Simulation summary

[one-shot HSE06 on r2SCAN+rVV10 orbitals and geometries] free-standing (010) slab of polar orthorhombic (Pca21) HfO2 with 6 cation layers, P ∥ c, 2 × (O → 2 F) per face, 26 Å² cell (remark: not checked against measurements; the bare film is only metastable; it may have no barrier to the lower form; only metastable): substitution energy per O replaced with 2 F, relative to the clean slab, with HF as reactant and H2O as by-product (negative if exothermic) = -2.434 eV, Δ(E_vac − E_VBM) relative to the bare film (bulk VBM, mean of the two faces) = -0.17 eV
[GGA-PBEsol] low-cristobalite SiO2(101) (single-silanol coverage: 4.9 nm⁻²), band of the bend of OH bonded to Si (mixed with the Si-O stretch of OH bonded to Si; motion of the slab's own bonds; one mode per cell) at the reacting site after the step O-Hf(C5H5)(NMe2)2* → O-HfH(C5H5)(NMe2)* + MeN=CH2 (earlier: HfCp(NMe2)3 binds at O-H and loses NMe2 as HNMe2), in-plane cell area of 1.6 nm² (remark: not checked against measurements; the product may have lower forms): out-of-plane IR intensity per cell = 0.2 km/mol